Calculations on Ir3Ni3GeSi5 [Pmm2, orthorhombic] with SCAN+rVV10 yield a N(E) within ~0.4 eV of EF of 0.291 states/eV per atom.

Calculations on Sc3Ni4Ge2Si2 [Immm, orthorhombic] with DFT (PBEsol) yield a bulk modulus of 147 GPa.